| formula | space group | functional | result |
|---|---|---|---|
| intermetallic ScMg$_3$Ag | Pnma | r2SCAN | ρλ along the worst axis 22.1 ×10⁻¹⁶ Ω m²; degree of spin polarization of the current -10 % |
| intermetallic HfTi$_5$Al$_3$ | P6$_3$/mcm | r2SCAN | electron occupation of the 5d subshell per hafnium atom 3.2; occupied Hf 5d band center relative to the Fermi level -1.75 eV; electron occupation of the 3d subshell per titanium atom 2.9; occupied Ti 3d band center relative to the Fermi level -1.28 eV; electron occupation of the 3p subshell per aluminum atom 2.6; occupied Al 3p band center relative to the Fermi level -2.27 eV |
| Al2Te2IBr | Cm | r2SCAN + spin-orbit coupling | r2SCAN band gap with spin-orbit coupling 1.98 eV |
| CmAlH$_6$ | R$\bar{3}$m | r2SCAN | atomic volume 8.8 Å3/atom |
| intermetallic Sr$_2$RhPdAl$_6$ | R$\bar{3}$m | r2SCAN | wavelength of the dip in reflectivity 650 nm; reflectance at the local minimum of the reflection spectrum 51 % |
| intermetallic Y$_2$Ni$_5$Cu$_5$ | Pmmm | r2SCAN | electronic DOS at the Fermi energy 0.56 per eV per atom |
| Nb6CS2 | P21/c | r2SCAN | electron occupation of the 4d subshell per niobium atom 4.3; occupied Nb 4d band center relative to the Fermi level -2.77 eV; electron occupation of the 2p subshell per carbon atom 3.2; occupied C 2p band center relative to the Fermi level -4.54 eV; electron occupation of the 3p subshell per sulfur atom 4.1; occupied S 3p band center relative to the Fermi level -6.88 eV |
| lithium neptunium plutonium nitride (Li$_2$NpPuN$_4$) | I$\bar{4}$m2 | r2SCAN | μ$_{0M}$ 0.56 T |